| Compound | Symmetry | Theory | Remark | ω_max(Γ) [cm-1] |
|---|---|---|---|---|
| Cu2InGaTe4 | I-4, #82 | DFT (r2SCAN) | without LO-TO splitting | 194 |
| ZrAuMg4 | P6/mmm, #191 | DFT (PBEsol) | without LO-TO splitting | 322 |